Calculated properties

## MgAg$_2$Te$_2$ (P$\bar{3}$m1)
vdW-DF3-opt2 results
B$_0$: 53 GPa

## Be3MgSeTe3 (R3m)
GFN1-xTB (tight binding) results
B$_0$: 82 GPa

## ordered Cd$_{0.8}$Zn$_{0.2}$S$_{0.6}$Te$_{0.4}$ (R3m)
SevenNet-0+D3(BJ) (machine-learned potential) results
B$_0$: 50 GPa

## Mo3WO8 (Pm-3m)
HISS results
B$_0$: 331 GPa